Formula, Space group, System, Method, Néel temperature in the mean-field approximation from disordered local moments [K]
V6Fe12Ga5Ge, Cmmm, transition: Néel, r2SCAN disordered spins, 997